Relaxed structures from a DFT study of CCCC(CF2)O adsorbed on Al/Cu-terminated θ-CuAl2(101)

They can include metastable forms and reference structures, such as a clean host or a free molecule. Learned potentials proposed many of the starting structures, and made any amorphous part.

A slab (Al48C5Cu24F2O), relaxed in rev-vdW-DF2 with the first 30 atoms held:
80
Lattice="12.0884 0 0 -3.0221 11.6434 0 0 0 22.5" pbc="T T F"
Al 3.979 2.763 6
Al 10.023 2.763 6
Al 0.957 6.644 6
Al 7.001 6.644 6
Al -2.065 10.525 6
Al 3.979 10.525 6
Cu 0 1.254 6.348
Cu 6.044 1.254 6.348
Cu 3.022 5.135 6.348
Cu 9.066 5.135 6.348
Cu 0 9.016 6.348
Cu 6.044 9.016 6.348
Al 0.957 3.626 6.696
Al 7.001 3.626 6.696
Al 3.979 7.507 6.696
Al 10.023 7.507 6.696
Al 0.957 11.388 6.696
Al 7.001 11.388 6.696
Al 2.065 1.235 7.896
Al 8.11 1.235 7.896
Al -0.957 5.116 7.896
Al 5.088 5.116 7.896
Al 2.065 8.997 7.896
Al 8.11 8.997 7.896
Cu 3.022 3.607 8.244
Cu 9.066 3.607 8.244
Cu 0 7.488 8.244
Cu 6.044 7.488 8.244
Cu 3.022 11.369 8.244
Cu 9.066 11.369 8.244
Al 5.078 2.097 8.582
Al 11.104 2.074 8.597
Al 2.052 5.968 8.592
Al 8.091 5.966 8.584
Al -0.975 9.84 8.619
Al 5.045 9.825 8.578
Al 0.965 3.58 9.741
Al 7.013 3.584 9.731
Al 10.041 7.435 9.729
Al 6.956 11.333 9.737
Al 0.963 11.37 9.737
Al 3.98 7.452 9.777
Cu 3.028 2.072 10.139
Cu -0.012 5.931 10.149
Cu 6.028 5.924 10.133
Cu 9.047 2.037 10.163
Cu 2.984 9.817 10.163
Cu 9.034 9.82 10.179
Al 1.012 0.583 10.429
Al 7.007 0.496 10.481
Al 3.98 4.402 10.486
Al 10.017 4.404 10.486
Al 0.981 8.267 10.535
Al 6.987 8.275 10.563
Al 8.058 5.87 11.649
Al 5.036 1.998 11.696
Al 11.083 2.064 11.666
Al 2.019 5.873 11.659
Al 5.061 9.729 11.677
Al -0.947 9.823 11.666
Cu 2.987 0.512 12.043
Cu 0.018 4.315 12.025
Cu 6.045 4.313 12.018
Cu 9.149 8.157 11.973
Cu 9.061 0.485 12.082
Cu 3.015 8.162 12.129
Al 8.318 11.002 12.208
Al 7.715 2.595 12.306
Al 1.752 10.612 12.341
Al 1.75 2.649 12.359
Al -1.361 6.356 12.371
Al 4.697 6.379 12.355
C 3.27 9.833 13.306
C 5.705 10.712 13.516
C 4.409 10.32 13.68
O 8.087 10.378 13.839
C 6.834 10.332 14.361
C 6.695 9.906 15.641
F 5.533 9.807 16.275
F 7.709 9.553 16.418

A slab (Al48C5Cu24F2O), relaxed in rev-vdW-DF2 with the first 30 atoms held:
80
Lattice="12.0884 0 0 -3.0221 11.6434 0 0 0 22.5" pbc="T T F"
Al 3.979 2.763 6
Al 10.023 2.763 6
Al 0.957 6.644 6
Al 7.001 6.644 6
Al -2.065 10.525 6
Al 3.979 10.525 6
Cu 0 1.254 6.348
Cu 6.044 1.254 6.348
Cu 3.022 5.135 6.348
Cu 9.066 5.135 6.348
Cu 0 9.016 6.348
Cu 6.044 9.016 6.348
Al 0.957 3.626 6.696
Al 7.001 3.626 6.696
Al 3.979 7.507 6.696
Al 10.023 7.507 6.696
Al 0.957 11.388 6.696
Al 7.001 11.388 6.696
Al 2.065 1.235 7.896
Al 8.11 1.235 7.896
Al -0.957 5.116 7.896
Al 5.088 5.116 7.896
Al 2.065 8.997 7.896
Al 8.11 8.997 7.896
Cu 3.022 3.607 8.244
Cu 9.066 3.607 8.244
Cu 0 7.488 8.244
Cu 6.044 7.488 8.244
Cu 3.022 11.369 8.244
Cu 9.066 11.369 8.244
Al 5.078 2.097 8.581
Al 11.103 2.074 8.596
Al 2.052 5.968 8.592
Al 8.091 5.966 8.583
Al -0.976 9.84 8.619
Al 5.045 9.825 8.578
Al 0.965 3.58 9.742
Al 7.012 3.585 9.73
Al 10.041 7.434 9.729
Al 6.955 11.334 9.736
Al 0.963 11.37 9.736
Al 3.98 7.452 9.776
Cu 3.028 2.072 10.14
Cu -0.013 5.93 10.148
Cu 6.027 5.924 10.133
Cu 9.045 2.038 10.162
Cu 2.984 9.817 10.163
Cu 9.033 9.82 10.179
Al 1.011 0.58 10.43
Al 7.005 0.496 10.48
Al 3.979 4.402 10.486
Al 10.016 4.403 10.486
Al 0.98 8.266 10.535
Al 6.985 8.275 10.565
Al 8.058 5.87 11.65
Al 5.035 1.999 11.697
Al 11.082 2.061 11.665
Al 2.018 5.872 11.659
Al 5.059 9.73 11.678
Al -0.947 9.822 11.668
Cu 2.988 0.512 12.043
Cu 0.018 4.314 12.025
Cu 6.044 4.313 12.018
Cu 9.15 8.157 11.97
Cu 9.059 0.486 12.078
Cu 3.011 8.161 12.129
Al 8.313 10.996 12.211
Al 7.714 2.596 12.304
Al 1.751 10.609 12.339
Al 1.747 2.646 12.36
Al -1.362 6.355 12.371
Al 4.695 6.379 12.355
C 3.266 9.828 13.309
C 5.698 10.718 13.518
C 4.404 10.321 13.681
O 8.079 10.39 13.849
C 6.826 10.355 14.371
C 6.685 9.957 15.66
F 5.521 9.865 16.292
F 7.697 9.627 16.448

A slab (Al48C5Cu24F2O), relaxed in rev-vdW-DF2 with the first 30 atoms held:
80
Lattice="12.0884 0 0 -3.0221 11.6434 0 0 0 22.5" pbc="T T F"
Al 3.979 2.763 6
Al 10.023 2.763 6
Al 0.957 6.644 6
Al 7.001 6.644 6
Al -2.065 10.525 6
Al 3.979 10.525 6
Cu 0 1.254 6.348
Cu 6.044 1.254 6.348
Cu 3.022 5.135 6.348
Cu 9.066 5.135 6.348
Cu 0 9.016 6.348
Cu 6.044 9.016 6.348
Al 0.957 3.626 6.696
Al 7.001 3.626 6.696
Al 3.979 7.507 6.696
Al 10.023 7.507 6.696
Al 0.957 11.388 6.696
Al 7.001 11.388 6.696
Al 2.065 1.235 7.896
Al 8.11 1.235 7.896
Al -0.957 5.116 7.896
Al 5.088 5.116 7.896
Al 2.065 8.997 7.896
Al 8.11 8.997 7.896
Cu 3.022 3.607 8.244
Cu 9.066 3.607 8.244
Cu 0 7.488 8.244
Cu 6.044 7.488 8.244
Cu 3.022 11.369 8.244
Cu 9.066 11.369 8.244
Al 5.095 2.091 8.573
Al 11.133 2.074 8.602
Al 2.054 5.97 8.593
Al 8.057 5.962 8.611
Al 5.08 9.848 8.587
Al -0.976 9.853 8.578
Al 0.943 3.568 9.749
Al 0.958 11.341 9.735
Al 7.019 11.322 9.739
Al 7.014 3.578 9.799
Al 3.951 7.449 9.785
Al 10.045 7.452 9.753
Cu 3.032 2.044 10.109
Cu 9.085 2.045 10.142
Cu 3.015 9.838 10.111
Cu 9.07 9.818 10.132
Cu 0.025 5.941 10.171
Cu 5.957 5.952 10.265
Al 7.081 0.492 10.448
Al 0.971 0.538 10.512
Al 10.008 4.388 10.468
Al 7.022 8.314 10.467
Al 0.956 8.36 10.471
Al 3.965 4.384 10.574
Al 5.108 1.897 11.578
Al 8.102 5.942 11.595
Al 5.048 9.857 11.641
Al 11.163 1.991 11.69
Al -0.996 9.822 11.666
Al 1.862 6.167 11.905
Cu 9.161 0.424 12.023
Cu 3.025 0.509 12.041
Cu -0.106 4.297 12.015
Cu 9.126 8.227 12.015
Cu 3.033 8.319 12.019
Cu 6.186 4.223 12.088
Al 1.933 2.817 12.297
Al 1.672 10.383 12.333
Al 7.77 2.427 12.377
C 2.944 4.576 12.433
Al -1.355 6.429 12.366
Al 5.201 7.234 12.439
Al 7.81 10.344 12.352
C 4 4.86 13.236
C 5.166 5.066 13.728
O 6.047 7.224 14.02
C 5.968 5.962 14.525
C 6.677 5.577 15.606
F 6.649 4.345 16.107
F 7.461 6.381 16.307

A slab (Al48C5Cu24F2O), relaxed in rev-vdW-DF2 with the first 30 atoms held:
80
Lattice="12.0884 0 0 -3.0221 11.6434 0 0 0 22.5" pbc="T T F"
Al 3.979 2.763 6
Al 10.023 2.763 6
Al 0.957 6.644 6
Al 7.001 6.644 6
Al -2.065 10.525 6
Al 3.979 10.525 6
Cu 0 1.254 6.348
Cu 6.044 1.254 6.348
Cu 3.022 5.135 6.348
Cu 9.066 5.135 6.348
Cu 0 9.016 6.348
Cu 6.044 9.016 6.348
Al 0.957 3.626 6.696
Al 7.001 3.626 6.696
Al 3.979 7.507 6.696
Al 10.023 7.507 6.696
Al 0.957 11.388 6.696
Al 7.001 11.388 6.696
Al 2.065 1.235 7.896
Al 8.11 1.235 7.896
Al -0.957 5.116 7.896
Al 5.088 5.116 7.896
Al 2.065 8.997 7.896
Al 8.11 8.997 7.896
Cu 3.022 3.607 8.244
Cu 9.066 3.607 8.244
Cu 0 7.488 8.244
Cu 6.044 7.488 8.244
Cu 3.022 11.369 8.244
Cu 9.066 11.369 8.244
Al 5.079 2.1 8.562
Al 11.105 2.09 8.558
Al 2.028 5.954 8.605
Al 8.116 5.966 8.613
Al -0.976 9.856 8.568
Al 5.048 9.86 8.569
Al 0.942 3.547 9.7
Al 4.005 7.427 9.684
Al 0.954 11.372 9.713
Al 7.006 11.352 9.725
Al 7.011 3.562 9.754
Al 10.065 7.456 9.779
Cu 3.015 2.035 10.131
Cu 9.066 2.062 10.127
Cu 6.046 5.921 10.172
Cu 9.075 9.819 10.165
Cu 2.925 9.853 10.204
Cu 0.042 5.995 10.253
Al 0.992 0.493 10.514
Al 6.999 0.557 10.481
Al 4.005 4.328 10.481
Al 10.026 4.404 10.507
Al 6.973 8.273 10.482
Al 0.75 8.448 10.465
Al 5.112 9.921 11.516
Al 11.101 1.979 11.633
Al 5.06 1.973 11.683
Al 1.999 5.584 11.749
Al 8.083 5.833 11.723
Cu 3.32 8.262 11.86
Cu 3.077 0.452 12.011
Cu 9.114 0.486 12.019
Cu -0.057 4.244 11.981
Cu 6.1 4.253 12.028
Cu 8.98 8.132 11.953
Al -1.203 9.882 12.023
Al 7.764 2.545 12.345
Al 1.692 2.565 12.31
Al 7.731 10.342 12.306
Al 4.676 6.147 12.422
Al -1.295 6.451 12.449
Al 1.567 10.231 12.474
C 2.958 6.757 13.217
C 2.146 7.711 13.572
C 1.235 8.688 13.822
O -0.586 7.147 13.962
C -0.11 8.371 14.111
C -1.106 9.447 14.177
F -2.29 9.069 14.761
F -0.673 10.574 14.837

A slab (Al48C5Cu24F2O), relaxed in rev-vdW-DF2 with the first 30 atoms held:
80
Lattice="12.0884 0 0 -3.0221 11.6434 0 0 0 22.5" pbc="T T F"
Al 3.979 2.763 6
Al 10.023 2.763 6
Al 0.957 6.644 6
Al 7.001 6.644 6
Al -2.065 10.525 6
Al 3.979 10.525 6
Cu 0 1.254 6.348
Cu 6.044 1.254 6.348
Cu 3.022 5.135 6.348
Cu 9.066 5.135 6.348
Cu 0 9.016 6.348
Cu 6.044 9.016 6.348
Al 0.957 3.626 6.696
Al 7.001 3.626 6.696
Al 3.979 7.507 6.696
Al 10.023 7.507 6.696
Al 0.957 11.388 6.696
Al 7.001 11.388 6.696
Al 2.065 1.235 7.896
Al 8.11 1.235 7.896
Al -0.957 5.116 7.896
Al 5.088 5.116 7.896
Al 2.065 8.997 7.896
Al 8.11 8.997 7.896
Cu 3.022 3.607 8.244
Cu 9.066 3.607 8.244
Cu 0 7.488 8.244
Cu 6.044 7.488 8.244
Cu 3.022 11.369 8.244
Cu 9.066 11.369 8.244
Al 5.084 2.098 8.6
Al 11.105 2.069 8.579
Al 2.013 5.937 8.616
Al 8.084 5.955 8.563
Al -0.976 9.861 8.573
Al 5.073 9.859 8.605
Al 3.945 7.467 9.704
Al 10.065 7.46 9.682
Al 0.965 11.35 9.735
Al 0.954 3.54 9.754
Al 7.026 3.569 9.814
Al 7.049 11.337 9.805
Cu 3.021 2.058 10.14
Cu 5.971 5.906 10.099
Cu 2.959 9.799 10.139
Cu 9.041 1.983 10.159
Cu -0.05 5.928 10.197
Cu 9.06 9.868 10.185
Al 6.85 8.345 10.386
Al 0.992 0.475 10.541
Al 7.016 0.466 10.508
Al 10.04 4.264 10.529
Al 3.983 4.389 10.55
Al 0.817 8.313 10.594
Al 7.988 5.765 11.519
Al 11.089 1.939 11.662
Al 5.07 2.014 11.653
Al 2.003 5.88 11.697
Cu 8.929 8.065 11.672
Al 4.925 9.735 11.744
Al -1.067 9.832 11.889
Cu 3.082 0.476 12.023
Cu 0.013 4.274 12.018
Cu 2.949 8.189 12.022
Cu 9.13 0.319 12.076
Cu 6.056 4.313 12.189
Al 1.665 2.517 12.343
Al 4.754 6.62 12.256
Al 1.676 10.33 12.338
Al 7.716 2.421 12.372
Al -1.476 6.252 12.389
Al 7.515 9.997 12.694
C 6.461 6.007 13.268
C 7.233 6.983 13.555
C 8.004 8.143 13.625
C 9.405 8.134 13.825
C -1.912 9.435 13.765
F 9.024 10.545 13.798
O 10.206 7.057 13.989
F -1.246 9.681 14.91

A slab (Al48C5Cu24F2O), relaxed in rev-vdW-DF2 with the first 30 atoms held:
80
Lattice="12.0884 0 0 -3.0221 11.6434 0 0 0 22.5" pbc="T T F"
Al 3.979 2.763 6
Al 10.023 2.763 6
Al 0.957 6.644 6
Al 7.001 6.644 6
Al -2.065 10.525 6
Al 3.979 10.525 6
Cu 0 1.254 6.348
Cu 6.044 1.254 6.348
Cu 3.022 5.135 6.348
Cu 9.066 5.135 6.348
Cu 0 9.016 6.348
Cu 6.044 9.016 6.348
Al 0.957 3.626 6.696
Al 7.001 3.626 6.696
Al 3.979 7.507 6.696
Al 10.023 7.507 6.696
Al 0.957 11.388 6.696
Al 7.001 11.388 6.696
Al 2.065 1.235 7.896
Al 8.11 1.235 7.896
Al -0.957 5.116 7.896
Al 5.088 5.116 7.896
Al 2.065 8.997 7.896
Al 8.11 8.997 7.896
Cu 3.022 3.607 8.244
Cu 9.066 3.607 8.244
Cu 0 7.488 8.244
Cu 6.044 7.488 8.244
Cu 3.022 11.369 8.244
Cu 9.066 11.369 8.244
Al 5.031 2.064 8.577
Al 11.133 2.088 8.625
Al 8.046 5.937 8.632
Al 2.067 5.981 8.584
Al -0.978 9.831 8.575
Al 5.075 9.87 8.578
Al 6.991 3.517 9.705
Al 10.005 7.449 9.73
Al 3.995 7.508 9.726
Al 0.963 11.32 9.716
Al 1.002 3.586 9.787
Al 7.017 11.31 9.768
Cu 9.016 2.008 10.128
Cu -0.044 5.934 10.113
Cu 3.015 9.832 10.135
Cu 3.046 2.056 10.245
Cu 5.964 5.958 10.219
Cu 9.06 9.78 10.156
Al 0.991 0.426 10.462
Al 3.927 4.382 10.498
Al 9.917 4.426 10.463
Al 0.98 8.283 10.47
Al 7.029 8.253 10.523
Al 6.869 0.557 10.572
Al 11.011 1.919 11.646
Al 1.934 6.013 11.636
Al 5.052 9.75 11.64
Al 8.11 5.943 11.715
Al -1 9.694 11.687
Cu -0.236 4.216 11.917
Cu 6.191 4.296 11.923
Cu 3.01 0.302 11.963
Cu 9.039 0.395 12.026
Cu 3.086 8.218 11.997
Cu 9.118 8.18 12.074
Al 4.862 2.081 12.155
Al 1.556 2.351 12.318
Al 1.735 10.31 12.347
Al 7.722 2.482 12.362
Al 4.496 6.241 12.431
Al -0.973 6.8 12.362
Al 7.688 10.26 12.356
C 0.393 5.704 13.326
C 1.243 4.784 13.608
C 2.14 3.724 13.665
O 4.338 2.831 13.763
C 3.503 3.824 13.959
C 4.152 5.149 14.271
F 5.314 4.983 14.991
F 3.318 5.941 15.042
